{"formula": "CaPt3B", "sg": "P-6m2", "case": "Ga replacing B (Ga_B), 1 in 6", "xc": "HSE", "substitutional energy [eV]": -0.19}
{"formula": "2H-TaSe2", "sg": "P63/mmc", "case": "Nb substituting for Ta, 1 in 8", "xc": "rVV10", "substitutional energy [eV]": -0.23}
{"formula": "Sr2Pd4Zn5", "sg": "Fmmm", "case": "In substituting for Zn (site 3 of 3), 1 in 15", "xc": "GGA-PBEsol", "substitutional energy [eV]": 0.13}
{"formula": "cubic Laves phase TiCr2", "case": "Co replacing Ti (Co_Ti), 1 in 8", "xc": "r²SCAN", "substitutional energy [eV]": 1.68}
{"formula": "zinc-blende BP", "sg": "F-43m", "case": "Pt substituting for B, 1 in 27", "xc": "HSE", "remark": "doubtful: it includes the strain energy of another functional's geometry", "substitutional energy [eV]": 3.66}
{"formula": "Sc2Rh4ZnSn", "sg": "R-3m", "case": "Al replacing Zn (Al_Zn), 1 in 4", "xc": "MACE-MPA-0 (machine-learned potential)", "substitutional energy [eV]": -1.13}
{"formula": "CdHg2S3", "sg": "C2", "case": "Bi substituting for Hg, 1 in 8", "xc": "rVV10", "substitutional energy [eV]": 0.41}
{"formula": "ordered Sn0.3Ge0.1Si0.6", "sg": "Cm", "case": "Pb replacing Sn (Pb_Sn) (site 1 of 3), 1 in 9", "xc": "HSE", "remark": "doubtful: it includes the strain energy of another functional's geometry", "substitutional energy [eV]": 0.60}